Q: What does DFT (PBEsol) give for Ti5HfCN5 (space group P3m1, #156)?
A: The volume is 9.8 Å³/atom.

Q: What does PET-MAD-S 1.6 (machine-learned potential) give for PbCd4Se5 (space group Imm2, #44) (+3.6% shear strain between [100] and [010])?
A: The energy relative to the unstrained cell is 0.710 meV/atom and the shear stress is 0.206 GPa.

Experiment gives unstrained MgTiO3 (R-3) a density of 3.91 g/cm³ (single crystal, synthetic crystals, specific gravity). Experiment gives unstrained MgTiO3 (geikielite, R-3) a = 5.07, c = 13.95 Å.
Q: What does r2SCAN meta-GGA give for ilmenite MgTiO3 (-3.6% uniaxial strain along [1-100])?
A: The lattice constant a is 4.935 Å, the lattice constant c is 13.99 Å, the density is 3.960 g/cm³, the mean distance to the nearest neighbour is 1.886 Å, the shortest distance from O to its first shell of neighbours is 1.845 Å and the longest distance from O to its first shell of neighbours is 2.166 Å.

Q: What does rev-vdW-DF2 give for Ca6Cu2AuBi3 (space group Immm, #71)?
A: The energy of formation is -0.60 eV/atom.

Task: estimate the r2SCAN meta-GGA result for AlAsO4 (space group F-43m, #216) (remark: doubtful).
Answer: hole mass (harmonic mean over directions) 1.793 m_e

Q: What does MACE-MPA-0 (machine-learned potential) give for Sr2Fe2OS2Cl2 (space group I4/mmm, #139) (+2% uniaxial strain along [001])?
A: The energy relative to the unstrained cell is 1.880 meV/atom and the uniaxial stress, positive in tension is 1.496 GPa.

In the lab, Nb2GeC (P63/mmc) shows a band gap of 0 eV (a metal, no gap).
Task: estimate the MS0 result for MAX-phase Nb2GeC.
Answer: calculated band gap 0.00 eV

Q: What does BEEF-vdW give for NaAg3Sr2S4 (space group Cm)?
A: The mean electron mass is 0.21 m_e.

Q: What does DFT-LDA give for Sc4ZrC4 (space group I4/m, #87)?
A: The density of states within about 0.2 eV of the Fermi level is 0.669 states/eV per atom.

Q: What does vdW-DF3-opt1 give for Na2CdGeSe3S (space group Cm, #8)?
A: The hole mass (harmonic mean over directions) is 0.777 m_e and the energy of mixing from Na2CdGeSe4 and Na2CdGeS4 in the I-42m structure is 2.848 meV/atom.

Task: estimate the rVV10 result for AgAuN4Te2 (space group P-1) (+1.5% uniaxial strain along [010], other dimensions held).
Answer: lowest optical phonon at the zone centre (negative if imaginary) 38.77 cm⁻¹

Q: What does PET-MAD-S 1.6+D3(BJ) (machine-learned potential) give for Y3CuSnS7 (space group P63, #173) (+3% biaxial strain in the (0001) plane)?
A: The energy relative to the unstrained cell is 10.57 meV/atom and the mean in-plane stress, positive in tension is 2.547 GPa.

Task: estimate the r2SCAN meta-GGA result for 1T-SiTe2.
Answer: mean Fermi velocity 5.176 10⁵ m/s

Q: What does r2SCAN meta-GGA give for MoAl (space group Cmcm, #63)?
A: The lowest optical phonon at the zone centre (negative if imaginary) is 40.25 cm⁻¹.

Q: What does DFT (PBEsol) give for CdHg2Zn2Se5 (space group R3m, #160) (+3.6% biaxial strain in the (0001) plane, other dimensions held)?
A: The energy relative to the unstrained cell is 23.64 meV/atom and the mean in-plane stress, positive in tension is 3.745 GPa.

Task: estimate the r2SCAN+SOC result for Ta4Pt (space group R-3m).
Answer: volume 17.3 Å³/atom